First-principles data

| Crystal | Symmetry | Method | Width of hyperbolic range [eV] | Mean interband ε2 from 800 to 2500 nm |
|---|---|---|---|---|
| Sc3Pd2Pt | P-3m1 | r2SCAN | 0.00 | 15 |
| La2IrGa7 | P-4m2 | r2SCAN | 0.00 | 42 |
| CaIrInSn | Amm2 | r2SCAN | 0.00 | 27 |
| BaPdPtSn2 | P4/nmm | r2SCAN | 0.00 | 39 |
| NbZn2 | P6_3/mmc | r2SCAN | 0.00 | 46 |
| YSc3Au2 | Pmc2_1 | r2SCAN | 0.00 | 26 |
| Sc2AsSe | R-3m | r2SCAN | 0.00 | 3.5 |
| Er2Rh3Ge | R-3m | r2SCAN | 0.00 | 35 |
| Ni5Zn2GaB2 | P4/mbm | r2SCAN | 0.00 | 45 |
| RhPt7B3 | Cm | r2SCAN | 0.00 | 44 |
| Sc3NiCu2Al3 | P-62m | r2SCAN | 0.00 | 34 |
| CaRh3GeSi | P-6m2 | r2SCAN | 0.00 | 22 |